* Mg2Zn6S7Se (Cm), copper atom occupying a zinc lattice site (site 1 of 6), 1-in-12 replacement: MS-B86bl (remark: doubtful: it includes the strain energy of another functional's geometry) substitution energy 1.86 eV
* AgInTiS3 (Cmcm), (010) surface, 22.7 Å film: DFT (r2SCAN) E_vac − E_CBM 4.37 eV
* Ti3Br2Cl4 (P1): rev-vdW-DF2 (remark: doubtful: it relaxed to a cell whose proportions differ from the given one's by over 8%) average volume per atom 20.3 Å^3/atom
* VPt4 (I4/m), (110) surface, 13.0 Å film: DFT-PBEsol electron work function 5.13 eV
* tantalum niobium silicide (Ta2NbSi2) (P4/mbm): DFT (r2SCAN) C33 320.5 GPa, C44 144.6 GPa, formation energy referenced to the P4/mbm phases of Nb3Si2 and Ta3Si2 16.87 meV per atom, Poisson's ratio (Voigt–Reuss–Hill average) 0.263, longitudinal acoustic velocity (polycrystalline average) 5.939 km/s, aggregate shear-wave velocity V_S 3.371 km/s
* Co-Zn compound Co3Zn (R-3m): DFT (r2SCAN) C12 121.1 GPa, C13 92.65 GPa, C33 337.1 GPa, C44 62.51 GPa, maximum local spin moment 1.892 Bohr magnetons, Poisson's ratio (Voigt–Reuss–Hill average) 0.306
* GaB4P5 (Imm2): hybrid DFT (HSE06) theoretical largest eigenvalue gap in the neighborhood of the Fermi level 1.044 eV, theoretical HOMO-LUMO energy gap ΔE_HL 1.044 eV
* Sc-Co-In compound Sc5Co2In4 (Pbam), (100) surface plane, 7.5 Å thick layer: hybrid DFT (HSE06) electron work function 3.72 eV
* Ga4NP2As (Cm): hybrid DFT (HSE06) theoretical largest eigenvalue gap in the neighborhood of the Fermi level 0.405 eV, theoretical HOMO-LUMO energy gap ΔE_HL 0.405 eV
* MAX-phase Ti2GaC, boron atom occupying a carbon lattice site, 1-in-8 replacement: DFT-PBEsol substitution energy 1.54 eV
* V2CuGa (P21/m), (010) surface, 6.2 Å film: PET-MAD-S 1.6 (machine-learned potential) γ_surf 2.09 J/m2
* Rh-Pt-Pd compound RhPtPd4 (C2/m), (001) surface plane, 4.2 Å thick layer: HSE12 theoretical band gap E_g 0.00 eV
* Ag-Al compound Ag5Al (P4/mmm), neutral silver monovacancy (site 3 of 3), 24-site supercell, μ_Ag at the Ag-rich limit: DFT (r2SCAN) defect formation enthalpy ΔH_f 0.86 eV
* calcium vanadium oxide (Ca5VO6) (C2/m), neutral calcium monovacancy (site 1 of 3), 36-atom host supercell: r2SCAN+D3(BJ) (remark: not the ground state) net spin magnetization integrated over the cell 7 Bohr magnetons, maximum local spin moment 2.018 Bohr magnetons
* scandium manganese germanide (ScMnGe) (P4/nmm): DFT-PBEsol DOS within ~0.4 eV of E_F 0.760 states/eV per atom, spin polarization near the Fermi level -10.21 %, maximum local spin moment 2.125 Bohr magnetons
* YIrSi3 (I4mm), (100) surface, 6.2 Å film: HSE12s DOS within ~0.2 eV of E_F 0.280 states/eV per atom
* Ca2B2SiO7 (P-421m), (100) surface, 7.1 Å film: optB88-vdW theoretical band gap E_g 4.39 eV
* indium bismuth selenide (InBiSe2) (R-3m): DFT (r2SCAN) heat of formation -0.43 eV atom⁻¹
* (110) ZrNiGe half-Heusler surface, 4.1 Å thick layer: PBEsol+DMFT largest paramagnetic-state d-shell local moment at long times 0.015 Bohr magnetons, max. instantaneous d moment 1.017 Bohr magnetons
* Mg3Sn5O8 (Pm), neutral O vacancy (site 4 of 8), 32-atom cell, from the pure elements: rVV10 defect formation enthalpy ΔH_f 4.25 eV
* ytterbium oxide bromide (YbOBr) (P4/nmm), sheet, 2L: SevenNet-l3i5+D3(BJ) (machine-learned potential) energy of cleavage 0.34 J/m2
* (110) tetragonal silver gallium disulfide surface, 4.0 Å thick layer: DFT (LDA) (remark: doubtful: it includes the strain energy of another functional's geometry) γ_surf 0.49 J/m2
* In4GaPSb4 (Cm): PET-OMat-S+D3(BJ) (machine-learned potential) G_VRH 21.83 GPa, Hill-averaged Young's modulus 56.57 GPa, Poisson's ratio (Voigt–Reuss–Hill average) 0.295, empirical Vickers hardness estimate 3.297 GPa, longitudinal acoustic velocity (polycrystalline average) 3.700 km/s, aggregate shear-wave velocity V_S 1.994 km/s
* Ru-Co-Cu-Al compound RuCo2CuAl4 (I4/mmm): r2SCAN+rVV10 theoretical band gap E_g 0.00 eV
* lithium superoxide (LiO2) (P2_1/c): OFR2 theoretical largest eigenvalue gap in the neighborhood of the Fermi level 0.374 eV, theoretical HOMO-LUMO energy gap ΔE_HL 0.374 eV
* YZr3 (P63/mmc), (0001) surface, 5.2 Å film: DFT-PBEsol γ_surf 1.34 J/m2
* CsCl-type CaPd, neutral oxygen in an interstitial position, 32-atom host supercell: DFT-PBEsol DOS within ~0.4 eV of E_F 0.350 states/eV per atom
* Ag-Au-In-Sn compound Ag3AuIn4Sn4 (P-43m): MACE-MPA-0 (machine-learned potential) average volume per atom 25.7 Å^3/atom
* Sb6Se2Te7 (Cm), neutral tellurium antisite on the selenium site (6-fold site), vs. pure elements, 45 atoms/cell: HSE06+D3(BJ) (remark: doubtful: it includes the strain energy of another functional's geometry) defect formation enthalpy ΔH_f 0.20 eV
* Mg-Hf-Zn compound MgHfZn (P4/nmm), (100) surface plane, 9.6 Å thick layer: hybrid DFT (HSE06) (remark: doubtful: it includes the strain energy of another functional's geometry) γ_surf 1.38 J/m2
* In4B4P2SbAs5 (I-42m): DFT-PBEsol DOS within ~0.4 eV of E_F 0.083 states/eV per atom, formation energy referenced to the P-4m2 phases of In2B2PSb3 and In2B2PAs3 -6.085 meV per atom
* Ti-Mn-Rh compound Ti5MnRh4 (P4/mmm), (110) surface plane, 6.3 Å thick layer: DFT (r2SCAN) (remark: doubtful) nearest-neighbor distance averaged over all atoms 2.588 Å, height difference between the highest and lowest nuclei in the film 4.717 Å, shortest nearest-neighbor distance 2.533 Å